At the r2SCAN level, CuK2Li13O16Si4 (C2/m, monoclinic) shows a shear modulus of 40 GPa and a Young's modulus of 103 GPa.